{"compound": "aqueous conversion of [Ba(C2H3O2)(H2O)8]⁺ (capped square antiprismatic, singlet, ligand bound by 1 carboxyl O) to [Ba(C2H3O2)(H2O)6]⁺ (dodecahedral, singlet, ligand bound by 2 carboxyl O)", "system": "balanced by liquid water; ligand, in any protonation state: acetate", "method": "ωB97M-V/SMD//B3LYP-D4 with 12 explicit outer waters and a learned potential's vibrations", "remark": "not checked against measurements; unsure by about 10 kJ/mol", "standard ΔG at 25 °C [kJ/mol]": 19.0}
{"compound": "amorphous Ga-Zn-O with Ga:Zn = 5:1", "system": "O atom (neighbours Ga at 1.84 Å (which has 4 O), Ga at 2.01 Å (4 O), Zn at 2.05 Å (5 O), Ga at 2.23 Å (5 O); 2.58 Å from the defect) at an O vacancy (charge +2; the missing O was bonded to 3 Ga; nearest metals Ga at 2.1 Å, Ga at 2.6 Å, Ga at 2.7 Å, Ga at 2.9 Å and Ga at 3.8 Å)", "method": "r2SCAN with half a core hole", "remark": "such values missed their lab check; a learned potential made the glass; includes a lasting rearrangement of the glass", "E_onset(with defect) − E_onset(without defect) for the same atom's O K-edge absorption [eV]": -0.72, "shift of the intensity-weighted mean energy of the O K-edge absorption vs. the same atom with the defect absent [eV]": -0.49}